First-principles data

Compound; Functional; Remark; Reaction energy (each species adsorbed separately) [eV]
decomposition of surface-bound N2H4 to 2 surface-bound NH2 fragments on the Ru(10-15) facet; RPBE//rev-vdW-DF2; not checked against measurements; -2.49
conversion of adsorbed CHCCHCHCHO and adsorbed oxygen into adsorbed CHCCHCHCO and adsorbed OH on Mo(110); r2SCAN+rVV10//rev-vdW-DF2; not checked against measurements; 0.49